Calculated properties

gaseous ReO(OMe)⁺, quartet, cation of: methoxooxorhenium
functional: r2SCAN-D4//ωB97X-D3(BJ)
remark: the doublet is spin-contaminated, so the true gap may differ much
electronic energy of the doublet relative to the quartet: 0.45 eV

surface reaction cyclo[CH2CH2CHCHCH](ads) → CpH(ads) + H(ads) on CoSi2(111) with Si termination
functional: rev-vdW-DF2
remark: not checked against measurements
reaction energy with each species adsorbed separately: 0.14 eV

bare amorphous HfO2, inhibitor layer of butanethiol (bound by BuSH → C4H9S* + H*), 1.19 nm² cell
functional: optB88-vdW//r2SCAN+rVV10
remark: r2SCAN+rVV10 missed its lab check on layers' densities and losses; one more molecule would fit; one patch of a glass that a learned potential made
differential reaction energy per molecule between coverages of 0 and 0.8 nm⁻²: -2.11 eV
differential reaction energy per molecule between coverages of 0.8 and 1.7 nm⁻²: -1.71 eV

4H-SiC [P6_3mc], Cl interstitial, at the energy minimum of the migration path
functional: DFT-HSE06
remark: a rival form or path lies close; not checked against measurements
V_rel (q = -1, E_F = VBM): 19.1 Å³
relaxation volume of the defect with charge -1, electron chemical potential at the CBM: 18.7 Å³

gaseous W(CO)4(OH2)⁻, doublet, anion of: aquatetracarbonyltungsten
functional: ωB97X-D3(BJ)
widest angle at tungsten between W–C and W–O bonds: 179 degrees

rutile-phase TiO2 with 1 substitutional Hf on the Ti sublattice per 8-formula-unit supercell, epitaxial (110) film, -2% in-plane biaxial strain, C2/m symmetry
functional: DFT (LDA)
remark: not checked against measurements; for one orientation of the dopants
strain energy relative to the unstrained cell: 45.3 meV per formula unit
mean biaxial stress (negative if compressive): -12.8 GPa

HfZrO4 [P-1], B incorporated on the O sublattice, ordered alloy, host site 2i (neighbors: 1 × Hf, 2 × Zr, 1 × O, ⟨d⟩ = 2.20 Å)
functional: DFT-r2SCAN
local magnetic moment on the B atom in charge state 0, within its PAW sphere: 0.25 μB

Cl adsorbed on clean Cu(110), coverage 8.4 nm⁻², surface area of 0.72 nm² per cell
functional: r2SCAN+rVV10
remark: from a provisional projection
Cl-Cu ICOHP (avg.), added Cl attached to 2 Cu: -1.74 eV
average covalent bond order ICOBI between Cl and Cu for newly added Cl bonded to 2 Cu: 0.24

conversion of adsorbed AlH(CH3)2Cl and adsorbed TiCl3 into adsorbed Al(CH3)2Cl and adsorbed TiHCl3 on Al-terminated Al3Ti(110)
functional: optB88-vdW//rev-vdW-DF2
remark: the same calculation in rev-vdW-DF2 missed its lab check; further bonds break past the saddle
E_a relative to separately adsorbed reactants: 0.65 eV

bare Ag(111), ordered monolayer of the thiol C2H6S (R-SH → RS* + ½ H2, R = ethyl), 4.63 molecules per nm², 1 per cell
functional: optB88-vdW on rev-vdW-DF2 geometries
remark: this kind of calculation missed its lab check; without the metal adatoms that real thiolates bind; such changes were mostly too negative; noisy by about 0.05 eV
ΔΦ: -0.63 eV

reaction SiCH3* + H* → CH4* + Si* on Si-terminated C54-TiSi2(111)
functional: harmonic transition-state theory on r2SCAN+rVV10//rev-vdW-DF2
remark: the same calculation in rev-vdW-DF2 missed its lab check on barriers
log10 of the site-normalized forward rate constant in s⁻¹ at unit coverages, 200 °C: -10.8
log10 of the site-normalized forward rate constant in s⁻¹ at unit coverages, 300 °C: -6.5
log10 of the site-normalized forward rate constant in s⁻¹ at unit coverages, 400 °C: -3.5

Si, Ni–Al complex (Ni_i–Al_Si), charge 0, spin 1/2, about Cs symmetry, nucleus: Ni with 5 Si at 2.31 to 2.38 Å and 1 Al at 2.36 Å, part of the defect and with the most spin
functional: DFT-HSE06
remark: transition-metal guests' couplings missed their lab check; much of the isotropic part may be the PAW potential's error; the orbital term is left out, and may be large
⁶¹Ni principal hyperfine coupling constant of smallest magnitude: 10.7 MHz
⁶¹Ni principal hyperfine coupling constant of intermediate magnitude: 12.9 MHz
principal component of A(⁶¹Ni) with the largest absolute value: 153 MHz
core-polarization contribution to the ⁶¹Ni isotropic hyperfine coupling constant: 47.3 MHz

amorphous InGaZnO4 (cooled at 270 K/ps), In atom (bonded to 6 O; 3.87 Å from the defect) at an O vacancy (charge +2; the missing O was bonded to 1 In and 3 Zn; nearest metals Zn at 1.9 Å, Zn at 2.1 Å, In at 2.6 Å, Zn at 2.9 Å and Ga at 3.3 Å)
functional: DFT-r2SCAN
remark: such values missed their lab check, which had only other elements; a learned potential made the glass; includes a lasting rearrangement of the glass
¹¹⁵In C_Q: 261 MHz
electric-field-gradient (EFG) asymmetry η: 0.32

a-Ga-Zn-O (cation ratio Ga:Zn = 1:5), O atom (neighbours Ga at 1.82 Å (which has 3 O), Zn at 1.93 Å (4 O), Zn at 2.09 Å (4 O); 2.88 Å from the defect) at an O vacancy (charge +1; the missing O was bonded to 1 Ga and 3 Zn; nearest metals Ga at 1.7 Å, Zn at 1.9 Å, Zn at 2.2 Å, Zn at 2.7 Å and Zn at 3.3 Å)
functional: LAK on r2SCAN geometries
remark: a learned potential made the glass; the structure isn't a minimum in HSE06; this form is never the stable one in HSE06
s-like net spin within the atom's PAW radius: 0.004 electrons
p-electron spin moment of the atom within its PAW sphere: 0.076 electrons

NbAs [I4_1md], free-standing 1.77 nm thick (001) film, 12-atomic-layer slab, asymmetric termination, ordered F adsorption on the Nb-terminated top side at a coverage of 8.3 × 10¹⁴ atoms/cm²
functional: PBEsol on rescaled r2SCAN geometries
remark: this method missed its lab check on elements' work functions
WF (avg. of top and bottom faces): 5.38 eV

tetragonal rutile SnO2, P incorporated on the Sn sublattice, charge state +1, free-carrier scattering neglected, defect concentration 1 × 10²⁰ cm⁻³, directionally averaged
functional: r2SCAN + T-matrix and Boltzmann transport
remark: this method missed its lab check on dopants that give free carriers
lattice thermal conductivity at room temperature with defect scattering from the mass difference only: 40.9 W m-1 K-1

SiMe2(NMe2)2 adsorbed on bare NiAl(110), 1.08 intact molecules per nm²
functional: r2SCAN+rVV10
distortion energy of the surface on adsorption: 0.27 eV
adsorbate distortion energy: 0.69 eV
interaction energy (E_int) of the distorted fragments, adsorbate and surface: -2.07 eV
ΔE_c,nl on adsorption (nonlocal dispersion term): -0.74 eV

O vacancy with added F near the amorphous HfO2/amorphous InGaZn4O7 interface, at a depth of 1.8 Å in amorphous InGaZn4O7 from interface 1
functional: DFT-r2SCAN
remark: one site in one model; a lower structure may be missing; not checked against measurements
reaction energy for defect passivation using F2 molecules as source or sink of atoms, Fermi level at the middle of the amorphous InGaZn4O7 band gap (exothermic negative): -2.95 eV
energy of reaction for passivation from HF with 1/2 H2 given off, Fermi energy at midgap of amorphous InGaZn4O7 (negative = exothermic): -0.14 eV

monoclinic HfO2(010) between W(110) electrodes, O atom (bonded to 2 W at 2.08 to 2.29 Å and 2 Hf at 2.08 to 2.32 Å; 1.7 Å into the monoclinic HfO2(010) from the electrode's outer plane) in a stack
functional: PBEsol ΔSCF on r2SCAN geometries
remark: atoms' shifts narrowly missed their lab check; one small model of the interface; the shift's zero is unsure by a few tenths of an eV
core-level shift (CLS) of O 1s from its mean binding energy in (010)-oriented monoclinic HfO2 between 3 and 5.5 Å from the metal: -0.23 eV
initial-state contribution to the O 1s core-level shift relative to the mean line position 3 to 5.5 Å from the metal in monoclinic HfO2(010): 0.40 eV
ΔBE_final-state(O 1s) (reference: mean line in m-HfO2(010), 3–5.5 Å from the metal): -0.63 eV

monolayer α-In2Se3, at +4% biaxial strain, in a form with sixfold metals and the middle anion moved along a lattice vector, on the polar form's lattice
functional: r2SCAN+rVV10
remark: not checked against measurements
energy relative to the polar form: 102.82 meV per 5-atom cell

2H-MoS2 [P6_3/mmc], Au interstitial
functional: r2SCAN+rVV10
remark: this charge state isn't settled
d_min(Au–S), q = -1: 2.52 Å

SiF4* → SiF3* + F* on the Mo/Si-terminated (110) surface of tetragonal MoSi2
functional: harmonic transition-state theory on optB88-vdW//rev-vdW-DF2
remark: the same calculation in rev-vdW-DF2 missed its lab check on barriers; DFT didn't follow the whole path
lg(k_fwd/s⁻¹) at 200 °C: 7.3
lg(k_fwd/s⁻¹) at 300 °C: 8.1
lg(k_fwd/s⁻¹) at 400 °C: 8.7
log10 of the reverse rate constant in s⁻¹ at 300 °C, per site at unit coverages: 3.6
log10 of the reaction probability per gas-surface collision at 300 °C: -4.0

an isolated pair of neutral Se and Hf atoms, lowest electronic state found, classical scattering by the repulsive part of the potential, by centre-of-mass energy
functional: scalar-relativistic r2SCAN
remark: not checked against measurements
momentum-transfer cross section at 100 eV: 4.77 Å²
momentum-transfer cross section at 300 eV: 3.04 Å²
momentum-transfer cross section at 1000 eV: 1.70 Å²
momentum-transfer cross section at 3000 eV: 0.955 Å²

ZrO2:Mn (Pca2₁, 9.38% cation-site substitution, 4.69% of O sites vacant for charge balance), σ = 0, single SQS configuration, Zr29Mn3O61
functional: DFT-r2SCAN
remark: not checked against measurements; a more distorted form of the stress-free polar phase is lower
mean optical dielectric constant: 4.98

a free-standing (110) film of 8 cation layers cut from polar orthorhombic (Pca21) ZrO2, polar axis c, with 3 HF taken up on each face per 37 Å² cell
functional: r2SCAN+rVV10
remark: not checked against measurements; sensitive to the arrangement of H; the k-mesh can miss a band edge
electron affinity E_vac − E_C (bulk E_C, avg. of both faces): 3.49 eV

clean TiN(100) slab, W atom (bonded to 6 C) of intact adsorbed W(CO)6, adsorbate coverage of 0.86 per nm²
functional: r2SCAN+rVV10
min. W-C bond distance: 1.97 Å
maximum W–C bond length: 2.23 Å
vertical offset Δz from the highest non-H atom of the pre-adsorption surface: 3.5 Å

zinc-blende SiGe [F-43m], S on Si's site, an ordered alloy, net spin 0 μB at charge +2 and 1 μB at charge +1
functional: DFT-r2SCAN
remark: such energies were too low in their lab check
vertical PL energy, conduction band electron captured by the defect at q = +2: 0.60 eV
vertical optical transition energy for electron ionization at q = +1: 0.66 eV
vertical emission energy for recombination of a valence band hole with the defect in charge state +1: 0.11 eV
vertical photoionization energy for hole emission from charge state +2: 0.17 eV

gas-phase ion-pair formation e⁻ + Mg(OH)(OEt) → Mg(OEt)⁺ + OH⁻ + e⁻
functional: B2GP-PLYP-D3(BJ)//ωB97X-D3(BJ)
remark: not checked against measurements
0 K thermochemical threshold energy: 10.17 eV

an isolated pair of neutral Ir and Hg atoms, lowest electronic state found, spin-unrestricted
functional: scalar-relativistic r2SCAN
remark: spin-contaminated, so the true ground state's may differ
2M_S at R = 0.45 Å: 1
2M_S at R = 1.2 Å: 1

one Li adatom on free-standing monolayer h-BN with a Stone-Wales defect, adatom arriving from the upper side, at its relaxed position, 72-atom periodic layer
functional: r2SCAN+rVV10
remark: the atom heals the defect
E_HOMO − E_vac (atom side): -2.94 eV
absolute LUMO level on the vacuum scale, atom side: -1.73 eV

amorphous Ga2O3, O atom (of those within 4 Å) whose 1s level changes most at an O vacancy (charge 0)
functional: LAK with a full core hole on r2SCAN geometries
remark: such values missed their lab check; a learned potential made the glass; some sites include a lasting rearrangement of the glass
O K-edge XAS leading-edge position at a cross section of 0.25 Mb, averaged across 17 absorbing sites, with 1 eV broadening and energies calibrated to the measured ZnO peak: 532.46 eV
lowest site-resolved O K-edge NEXAFS onset (17 sites, threshold of 0.25 Mb, spectra broadened by 1 eV and calibrated to the experimental peak of ZnO): 531.53 eV
maximum O K-edge absorption onset over 17 sites (cross-section threshold 0.25 Mb, 1 eV broadening, calibrated to the measured ZnO peak): 533.19 eV
SD (1σ) of the O K-edge XANES onset energy over 17 sites: 0.48 eV
arithmetic mean of the oxygen K-edge onsets of the 12 sites whose bonding environment is 3 Ga (defined at 0.25 Mb, 1 eV spectral broadening, energy axis calibrated with the measured ZnO peak): 532.60 eV
arithmetic mean of the oxygen K-edge onsets of the 3 sites whose bonding environment is 4 Ga (defined at 0.25 Mb, 1 eV spectral broadening, energy axis calibrated with the measured ZnO peak): 532.42 eV

reaction of H2O with GeF(SiH3)3 in water to give GeF(OH)(SiH3)2 and SiH4, purely implicit solvation in pure water, undissociated molecules at 1 M
functional: ωB97M-V/C-PCM//B3LYP-D4
remark: checked against only a few measurements
free energy of reaction ΔG_r (T = 25 °C): -26.7 kJ/mol